Calculated properties

* C6H8Cl2N2Pd (P2/c), +2% biaxial strain in the (010) plane: r2SCAN+rVV10 electron effective mass 1.73 m_0
* InAl2B2Sb4P (Imm2): r2SCAN meta-GGA (remark: doubtful) electron effective mass 0.20 m_0
* Cs2InH5 (P4/mmm): GGA-PBEsol electron effective mass 0.39 m_0
* Ba2YInAg2S2Se4 (C2/m): GGA-PBEsol electron effective mass 0.18 m_0
* CFN (Imm2): HSE06+D3 electron effective mass 0.77 m_0
* CO2 (carbon dioxide) (P4_2/mnm), at 1.5 GPa: PBEsol+D3 electron effective mass 0.81 m_0
* Ag2In2S3Te (C2): SG4 (remark: doubtful: the gap is so narrow that the bands may be inverted) electron effective mass 0.06 m_0
* SNF3 (Pnma): r2SCAN+D3(BJ) electron effective mass 0.82 m_0
* potassium silver hafnium telluride (KAg3HfTe4) (P-43m): HSE06 hybrid DFT electron effective mass 0.42 m_0
* tetragonal scheelite lutetium niobate, +2.4% biaxial strain in the (001) plane: HSE06 hybrid DFT electron effective mass 2.12 m_0
* SrCaHf2O6 (I-42m): r2SCAN+rVV10 electron effective mass 0.79 m_0
* YSeF (yttrium fluoroselenide) (C2/m): vdW-DF-cx electron effective mass 0.70 m_0
* RaMgSbH (P3m1): HSE06 hybrid DFT electron effective mass 0.26 m_0
* Rb2VSeCl5 (I4mm): PBEsol+U (remark: doubtful) electron effective mass 3.32 m_0
* Al7P4As3 (R3m): GGA-PBEsol electron effective mass 0.32 m_0
* CsLaO2 (R-3m): GGA-PBEsol electron effective mass 0.53 m_0